First-principles data

monoclinic NbO$_5$Ta (#10) / DFT-PBE / shortest bond length from Nb to its first coordination sphere 1.809 Å / longest Nb–neighbour distance in the first coordination sphere 2.082 Å